DFT results

compound  space group  measured  method  result
Ni4GaGe3  Pmc21  -  r2SCAN meta-GGA  density 8.20 g/cm³; energy above competing phases 20 meV/atom; cohesive energy 4.41 eV/atom; states at Fermi level 0.40 per eV per atom
RbGeIO6  P312  -  r2SCAN meta-GGA  density 4.48 g/cm³; energy above competing phases 19 meV/atom; cohesive energy 3.70 eV/atom
monoclinic Ca₂GaSnN  P2₁/m  -  HSE06 hybrid DFT  density 4.16 g/cm³; energy above competing phases 45 meV/atom
hexagonal Hf₂RuAl₃  P6₃/mmc  -  DFT (PBEsol)  density 9.06 g/cm³; energy above competing phases -16 meV/atom; states at Fermi level 0.80 per eV per atom
Zr4BN2  Cmcm  -  r2SCAN meta-GGA  density 6.72 g/cm³; energy above competing phases 56 meV/atom; cohesive energy 6.85 eV/atom; states at Fermi level 0.31 per eV per atom
Ti3VC2Sb2  P3m1  -  r2SCAN meta-GGA  density 6.60 g/cm³; energy above competing phases 32 meV/atom; cohesive energy 5.56 eV/atom; states at Fermi level 0.43 per eV per atom
monoclinic Bi₃PTe₂  C2/c  -  r2SCAN+rVV10  density 8.39 g/cm³; energy above competing phases 165 meV/atom; cohesive energy 2.69 eV/atom; states at Fermi level 0.46 per eV per atom
monoclinic RhSnS  P2₁/c  -  r2SCAN+rVV10  density 7.58 g/cm³; energy above competing phases -14 meV/atom; cohesive energy 4.76 eV/atom
rhombohedral Pr₂Ni₇  -  -  r2SCAN meta-GGA  density 8.78 g/cm³; energy above competing phases -1 meV/atom; states at Fermi level 0.75 per eV per atom
gittinsite (CaZrSi₂O₇)  -  density = 3.624 g/cm³ (gittinsite, calculated from cell, X-ray)  r2SCAN meta-GGA  density 3.64 g/cm³; energy above competing phases 9 meV/atom; cohesive energy 6.71 eV/atom
tetragonal MgBeSe₂  I4̄2d  -  r2SCAN+rVV10  density 3.76 g/cm³; energy above competing phases 53 meV/atom; cohesive energy 3.93 eV/atom
hexagonal HoCo₄Ni  P6̄m2  -  r2SCAN meta-GGA  density 9.40 g/cm³; energy above competing phases 49 meV/atom; states at Fermi level 0.62 per eV per atom
Pt6Si5  P21/m  density = 13.373 g/cm³ (X-ray)  r2SCAN meta-GGA  density 12.94 g/cm³; energy above competing phases -2 meV/atom; cohesive energy 5.93 eV/atom; states at Fermi level 0.12 per eV per atom
orthorhombic sodium triniobate  Ibam  -  r2SCAN meta-GGA  density 5.33 g/cm³; energy above competing phases 13 meV/atom; cohesive energy 6.43 eV/atom
BaMg2Se3  Cmcm  -  r2SCAN+rVV10  density 4.56 g/cm³; energy above competing phases 49 meV/atom; cohesive energy 4.06 eV/atom
hexagonal CsSmO₂  P6₃/mmc  -  r2SCAN meta-GGA  density 6.70 g/cm³; energy above competing phases -58 meV/atom
Sr4In3Ge  Pmm2  -  r2SCAN meta-GGA  density 4.65 g/cm³; energy above competing phases 22 meV/atom; cohesive energy 2.88 eV/atom; states at Fermi level 0.27 per eV per atom
monoclinic Y₃Te₄  C2/m  -  r2SCAN+rVV10  density 5.67 g/cm³; energy above competing phases 45 meV/atom; cohesive energy 4.93 eV/atom; states at Fermi level 0.24 per eV per atom
rhombohedral TlLaS₂  R3̄m  -  r2SCAN+rVV10  density 5.86 g/cm³; energy above competing phases 8 meV/atom; cohesive energy 4.92 eV/atom
KTa2Te4  C2/m  -  r2SCAN+rVV10  density 7.33 g/cm³; energy above competing phases 5 meV/atom; cohesive energy 4.56 eV/atom; states at Fermi level 0.48 per eV per atom
Zr3Co3Al  Cmcm  -  r2SCAN meta-GGA  density 7.10 g/cm³; energy above competing phases 84 meV/atom; cohesive energy 5.30 eV/atom; states at Fermi level 0.67 per eV per atom
Ti₂GaN MAX phase  -  density = 5.75 g/cm³ (theoretical density from lattice parameters)  DFT (PBEsol)  density 5.88 g/cm³; energy above competing phases -55 meV/atom; states at Fermi level 0.41 per eV per atom
trigonal Bi₂NiO₆  P3̄1m  -  r2SCAN+U  density 8.41 g/cm³; energy above competing phases 144 meV/atom
orthorhombic La₂PtGe  Amm2  -  r2SCAN meta-GGA  density 8.55 g/cm³; energy above competing phases 29 meV/atom; cohesive energy 5.46 eV/atom; states at Fermi level 0.38 per eV per atom